Simulation summary

| compound | space group | system | theory | remark | result |
|---|---|---|---|---|---|
| (110)-oriented monoclinic Pd2In surface | #12 | 7.4 Å thick film | BEEF-vdW | - | work function 4.52 eV |
| monoclinic Ba3SrPt4Te4 | #12 | - | r²SCAN | - | compression modulus 63 GPa |
| MgGeSn2O6 | R3 | Ga substituting for Sn (site 2 of 2), 1 in 8 | r²SCAN | - | substitution energy E_sub -0.81 eV |
| RbK2H2F | I4/mmm | - | r²SCAN | - | formation energy -1.15 eV/atom |
| CaTiF6 | - | (001) film, about 8 Å thick, with Br for the outermost F | HSE06 | - | calculated energy gap 4.05 eV |
| IrSF | - | ultrathin sheet | r²SCAN | - | a 3.351 angstrom; vertical distance between the top and bottom atoms 2.308 angstrom |
| (110)-oriented tetragonal Cr4Ga surface | #87 | 9.0 Å thick film | r²SCAN | - | density of states within about 0.2 eV of the Fermi energy 0.610 states/eV per atom |
| monoclinic La6As2SeS3 | #12 | neutral sulfur on the arsenic site, supercell size: 36 atoms, reference: pure elements | r²SCAN+SOC | doubtful: it includes the strain energy of another functional's geometry | formation enthalpy -1.03 eV |
| triclinic Ta3WS6Te2 | #1 | neutral vacant sulfur site (site 5 of 6), 24-atom supercell | MS-PBEl | - | density of states within about 0.4 eV of the Fermi energy 0.511 states/eV per atom |
| Y2MnCuC | P4/mmm | neutral Cu vacancy, 30-atom cell, from the pure elements | r²SCAN+rVV10 | not the ground state | formation enthalpy 1.05 eV |
| monoclinic AlIn3Br12 | #5 | - | r²SCAN+D3(BJ) | - | V/N 30.3 Å³/atom |
| CaTeO4 | P2/c | Mg substituting for Ca, 1 in 8 | PET-OMAD-S+D3(BJ) (machine-learned potential) | - | substitution energy E_sub 1.47 eV |